DFT results

* ordered AgTe0.5S0.5 [P1, no. 1]: r²SCAN+rVV10 mean Bader charge (Ag) 0.25 e, mean Bader charge (Te) 0.16 e, mean Bader charge (S) -0.67 e
* Sr2ErCu2GaO7 [Ima2]: r²SCAN+U nearest neighbours (Ga–O) 1.83 Å, nearest neighbours (Cu–O) 1.92 Å, nearest neighbours (Er–O) 2.29 Å, nearest neighbours (Sr–O) 2.46 Å
* Sn2Bi [Fmmm, no. 69]: r²SCAN+rVV10 interband ε2 (3 eV) 5.8, interband ε2 (5 eV) 2.4
* NH4YbP2O7 [P21/c, no. 14]: DFT (r2SCAN) net moment 0.1 μB per atom
* Pr3Au3Bi4 [I-43d, no. 220]: r²SCAN+rVV10 electron density of states mass 0.63 m_e, effective density of conduction states at 300 K 1.3e+19 per cm³, distance to the next conduction band 0.00 eV, hole mass 1.1 m_e, hole density of states mass 6.3 m_e, effective density of valence states at 300 K 3.9e+20 per cm³
* MgHfSn2 [R-3m, no. 166]: DFT (r2SCAN) interband ε2 (0.5 eV) 14, interband ε2 (0.75 eV) 17, interband ε2 (1 eV) 13, interband ε2 (1.25 eV) 21, interband ε2 (1.5 eV) 30, interband ε2 (2 eV) 34
* YPtSn [P-62m, no. 189]: DFT (r2SCAN) states at Fermi level with spin-orbit coupling 0.29 per eV per atom
* Zr3PdPt2Ga2Al [Amm2, no. 38]: DFT (r2SCAN) unscreened plasma energy of free electrons 3.07 eV, least unscreened plasma energy over polarisations 0.87 eV, lowest plasmon 15.83 eV, sunlight absorbed by an opaque piece 45 %, daylight through a 10 nm film 16 %, width of hyperbolic range 0.39 eV
* Nb12ZnSn3 [Pmmm]: DFT (r2SCAN) colour CIELAB (L*) 80, colour CIELAB (a*) 3, colour CIELAB (b*) 2, colour CIELAB (C*) 3
* Gd2GeCl2 [P-3m1, no. 164]: r²SCAN+rVV10 electron density of states mass 0.94 m_e, effective density of conduction states at 300 K 2.3e+19 per cm³, distance to the next conduction band of its spin 0.00 eV, hole mass 1.3 m_e, hole density of states mass 2.4 m_e, effective density of valence states at 300 K 9.2e+19 per cm³
* Y3Ru2Ge7 [Cmmm, no. 65]: DFT (r2SCAN) electrons per atom (filled shells, Y 4d) 2.1, band centre from the Fermi level (filled shells, Y 4d) -2.83 eV, electrons per atom (filled shells, Ru 4d) 7.5, band centre from the Fermi level (filled shells, Ru 4d) -2.82 eV, electrons per atom (filled shells, Ge 4s) 1.4, band centre from the Fermi level (filled shells, Ge 4s) -8.77 eV
* TaNbO4 [Cmmm]: DFT (r2SCAN) elastic constant (C11) 553 GPa, elastic constant (C12) 50.3 GPa, elastic constant (C13) 198 GPa, elastic constant (C22) 605 GPa, elastic constant (C23) 169 GPa, elastic constant (C33) 367 GPa